First-principles data

In<sub>2</sub>SrBa<sub>2</sub>O<sub>6</sub> in I4/mmm, (001) facet, O termination above Ba, from the bulk band edges / HSE / electron affinity (EA): 2.51 eV
sodium iron trifluoride in Cmcm, (130) facet, NaF termination above 2 F, from the bulk band edges / HSE / electron affinity (EA): 0.64 eV